diffusion of F interstitials along the Σ5 (310) symmetric tilt boundary with [001] tilt axis in CsCl-type RhAl by RPBE (remark: not checked against measurements) → point-defect segregation energy from bulk RhAl (negative if exothermic) -2.82 eV